Calculated properties

We ran r²SCAN on Rb2HfF4Br2 (C2/m) and found that its mean interatomic distance between rubidium and its 4 nearest neighbouring atoms is 2.898 Å.